{"formula": "gas-phase ion-pair formation e⁻ + ScCl3(SMe2) → ScCl3⁻ + Me2S⁺ + e⁻", "xc": "B2GP-PLYP-D3(BJ)//ωB97X-D3(BJ)", "remark": "not checked against measurements", "thermochemical onset at 0 K [eV]": 8.20}
{"formula": "the gas-phase dissociative electron attachment e⁻ + W(CO)2(NO) → W(CO)2⁻ + NO", "xc": "B2GP-PLYP-D3(BJ)//ωB97X-D3(BJ)", "remark": "not checked against measurements; spin-contaminated", "thermochemical onset at 0 K [eV]": 1.85}